Computed values

the dissociation of Si(SiH3)Cl3 into Si(SiH3)Cl2 and Cl in the gas phase was studied in B2GP-PLYP-D3(BJ)//ωB97X-D3(BJ) (remark: not checked against measurements), where its ΔE_diss(0 K) equals 4.53 eV. Within r2SCAN+rVV10, the etch step H(g) → H (on the site's neighbour Si), with none of the surface's bonds parted (the first reaction of H• near the Si-Si back bond of (*O)(*Si)(*SiH)SiH; O inserted in one of its back bonds) on Si(100)-(2×1), with one H on each dimer atom (1.18 nm² cell) (remark: its k-points omit Γ, so the gap may be too wide) is found to have a vacuum-aligned HOMO level of the starting slab of -5.34 eV and an energy of the lowest unoccupied state of the initial slab, referenced to vacuum of -3.49 eV. Si(CH3)2(OH)–OSi(OH)3 + HF (aqueous Si–O cleavage, low-k organosilicate cluster model) (3 further explicit waters, etchant at 1 mol/L, associative path) was studied in PBE0-D3(BJ)/SMD//B3LYP-D4 (remark: this method missed its lab check), where its ΔGRC relative to isolated reactants (T = 25 °C) equals 5.4 kJ mol⁻¹, its ΔG‡(TS1) vs. separated reactants (Si–F formation, 25 °C) equals 84.6 kJ mol⁻¹, its Gibbs free energy change for forming the intermediate adduct from the separated reactants at 25 °C equals 69.8 kJ mol⁻¹, its ΔG(separated reactants → TS2) for Si–O bond cleavage with transfer of hydrogen at 25 °C equals 78.0 kJ mol⁻¹ and its Gibbs free energy of the product complex relative to the separated reactants at 25 °C equals 5.8 kJ mol⁻¹. cubic SiC (3C, F-43m) with 3.7% of the carbon atoms replaced by nitrogen (1.8×10²¹ cm⁻³) (periodic array of neutral dopants, at the undoped r2SCAN lattice, no spin-orbit coupling) was studied in LAK on r2SCAN geometries (remark: the same calculation in HSE06 missed its lab check), where its rigid-band electron optical effective mass of the undoped host at equal carrier density equals 0.388 m0 and its unscreened plasmon energy of the undoped host at matched electron density in the rigid-band approximation (RBA) equals 2.52 eV.